Computed values

Task: estimate the r2SCAN result for Ni4MnNb in C2/m.
Answer: net magnetization 0.0 μB/atom

Q: What does r2SCAN give for TiCrAl6 in P4/mmm?
A: The PDOS(EF) of titanium 3d orbitals per eV per atom of Ti is 0.88, the PDOS(EF) of chromium 3d orbitals per eV per atom of Cr is 0.39 and the PDOS(EF) of aluminum 3p orbitals per eV per atom of Al is 0.12.

Task: estimate the r²SCAN+rVV10 result for PtCs2Br4Cl2 in I4/mmm.
Answer: effective mass of electrons 0.63 m_0

Q: What does r²SCAN+rVV10 give for Mg2SeBr2 in P-3m1?
A: The calculated Eg^dir is 4.00 eV.

Q: What does r2SCAN give for AgLaSrS3 in Pnma?
A: The mean Bader charge on silver atoms is 0.24 e, the mean Bader charge on strontium atoms is 1.55 e, the mean Bader charge on lanthanum atoms is 1.93 e and the mean Bader charge on sulfur atoms is -1.24 e.

Task: estimate the r²SCAN+rVV10 result for C2H6CdO6 in P21/c.
Answer: VB1–VB2 splitting 0.05 eV

Q: What does r²SCAN+rVV10 give for ScI4 in P-1?
A: The average volume of scandium atoms by Bader partitioning is 11.3 Å³ and the average volume of iodine atoms by Bader partitioning is 48.7 Å³.

Task: estimate the r2SCAN result for PtTiCa in P4/nmm.
Answer: real part of the relative permittivity at 633 nm -0.79 and imaginary part of the relative permittivity at 633 nm 16